{"compound": "SiAs2O7", "space_group": "No. 176", "method": "PBEsol", "harmonic mean of the directional hole effective masses [mₑ]": 2.872}
{"compound": "InBNAs", "space_group": "P-6m2", "method": "PBE+D3(BJ)", "remark": "doubtful", "harmonic mean of the directional hole effective masses [mₑ]": 0.231}